DFT results

We ran r²SCAN on YCu2Zn5 (Immm) and found that its ħω_p (intraband, unscreened) is 6.57 eV, its smallest principal Drude plasma energy ħω_p is 5.72 eV, its energy of the lowest-lying plasmon is 12.40 eV, its plasmonic quality factor −ε1/ε2 at 633 nm is 1.4, its solar absorptance at zero transmittance is 25 % and its daylight transmittance of a 10 nm film is 35 %.
When NbWMo6 (P4/mmm) is calculated with r²SCAN, the ħω_p (intraband, unscreened) is 6.56 eV, the energy of the lowest-lying plasmon is 11.07 eV, the plasmonic quality factor −ε1/ε2 at 633 nm is 0.04, the solar absorptance at zero transmittance is 34 %, the daylight transmittance of a 10 nm film is 15 % and the bandwidth of hyperbolic dispersion is 0.00 eV.
We ran r²SCAN on CuRh5Sc2Si2 (P4/mbm) and found that its ħω_p (intraband, unscreened) is 3.10 eV, its smallest principal Drude plasma energy ħω_p is 2.40 eV, its energy of the lowest-lying plasmon is 19.07 eV, its plasmonic quality factor −ε1/ε2 at 633 nm is 0.15, its solar absorptance at zero transmittance is 43 % and its daylight transmittance of a 10 nm film is 23 %.
When In6IrSb2 (P-62m) is calculated with r2SCAN+rVV10, the ħω_p (intraband, unscreened) is 4.40 eV, the smallest principal Drude plasma energy ħω_p is 4.32 eV, the energy of the lowest-lying plasmon is 12.73 eV, the plasmonic quality factor −ε1/ε2 at 633 nm is 0.39, the solar absorptance at zero transmittance is 31 % and the daylight transmittance of a 10 nm film is 16 %.